compound  system  method  remark  average bond length for the stretching mode [Å]
amorphous InGaZnO4 with 6.9 OH/nm²  band of the antisymmetric Si-O stretch of O bonded to C and Si (mixed with the O-C stretch of CH2 bonded to C and O; skeletal bend at Si bonded to four O; one mode per cell) at the reacting site after the step O-H* + Si(OEt)4 → O-Si(OEt)3* + EtOH, cell covering 1.2 square nanometres  PBEsol  one small patch, and a learned potential made the glass; the product may have lower forms  1.657